{"compound": "orthorhombic Ca₂GeO₄ (010)/cubic ZnS (110) heterojunction", "method": "r2SCAN+rVV10 with HSE06 band edges", "valence-band edge of Ca₂GeO₄ above that of ZnS [eV]": -1.75, "conduction-band edge of Ca₂GeO₄ above that of ZnS [eV]": 0.30}
{"compound": "cubic SnF₃ (110)/trigonal Te (101̄0) heterojunction", "method": "r2SCAN+rVV10 with HSE06 band edges", "valence-band edge of SnF₃ above that of Te [eV]": -2.79, "conduction-band edge of SnF₃ above that of Te [eV]": 0.77}
{"compound": "tetragonal ZnGeAs₂ (110)/tetragonal CdSnP₂ (110) heterojunction", "method": "r2SCAN+rVV10", "remark": "not checked against measurements", "valence-band edge of ZnGeAs₂ above that of CdSnP₂ [eV]": 0.41, "conduction-band edge of ZnGeAs₂ above that of CdSnP₂ [eV]": 0.18}
{"compound": "4H SiC (112̄0)/trigonal SiO₂ (101̄0) heterojunction", "method": "r2SCAN+rVV10 with HSE06 band edges", "valence-band edge of SiC above that of SiO₂ [eV]": 3.00, "conduction-band edge of SiC above that of SiO₂ [eV]": -1.72}
{"compound": "P4/nmm Ba2OTe(001) on Pmc21 AlGaN2(010) [wurtzite (10-10)]", "method": "r2SCAN+rVV10 with HSE06 band edges", "valence-band edge of Ba₂OTe above that of AlGaN₂ [eV]": 0.54, "conduction-band edge of Ba₂OTe above that of AlGaN₂ [eV]": -1.44}
{"compound": "R-3m AgInO2(01-12) on P63/mmc ScAl3C3(10-14)", "method": "r2SCAN+rVV10 with HSE06 band edges", "valence-band edge of AgInO₂ above that of ScAl₃C₃ [eV]": -1.41, "conduction-band edge of AgInO₂ above that of ScAl₃C₃ [eV]": -0.52}
{"compound": "cubic KTaO₃ (100)/tetragonal MgGeP₂ (001) heterojunction", "method": "r2SCAN+rVV10 with HSE06 band edges", "valence-band edge of KTaO₃ above that of MgGeP₂ [eV]": -1.02, "conduction-band edge of KTaO₃ above that of MgGeP₂ [eV]": 0.32}
{"compound": "I4/mmm La2O2Te(101) on Pnma SrH2(100)", "method": "r2SCAN+rVV10 with HSE06 band edges", "valence-band edge of La₂O₂Te above that of SrH₂ [eV]": 1.02, "conduction-band edge of La₂O₂Te above that of SrH₂ [eV]": -0.58}
{"compound": "cubic Mg₂Sn (111)/hexagonal CdSe (101̄0) heterojunction", "method": "r2SCAN+rVV10 with HSE06 band edges", "valence-band edge of Mg₂Sn above that of CdSe [eV]": 1.53, "conduction-band edge of Mg₂Sn above that of CdSe [eV]": 0.11}
{"compound": "F-43m GaP(100) on I-42d ZnSnP2(100), fit 3", "method": "r2SCAN+rVV10", "remark": "not checked against measurements", "valence-band edge of GaP above that of ZnSnP₂ [eV]": -0.22, "conduction-band edge of GaP above that of ZnSnP₂ [eV]": 0.27}
{"compound": "P-4m2 Si3Ge(110) [diamond structure (100)] on Fd-3m Si(100), fit 2", "method": "r2SCAN+rVV10", "remark": "not checked against measurements", "valence-band edge of Si₃Ge above that of Si [eV]": 0.22, "conduction-band edge of Si₃Ge above that of Si [eV]": -0.07, "observed": "the interface of Si with Si0.75Ge0.25: conduction band offset = 20 meV (Si0.75Ge0.25's edge is the higher, film, SiGe compressively strained on unstrained Si, type II, heavily doped, uncertainty at least 60 meV, X-ray photoelectron spectroscopy); the interface of Si0.75Ge0.25 with Si: valence band offset = 0.13 eV (Si0.75Ge0.25's edge is the higher)"}
{"compound": "cubic GaP (110)/cubic BN (110) heterojunction", "method": "r2SCAN+rVV10 with HSE06 band edges", "valence-band edge of GaP above that of BN [eV]": 1.62, "conduction-band edge of GaP above that of BN [eV]": -1.96}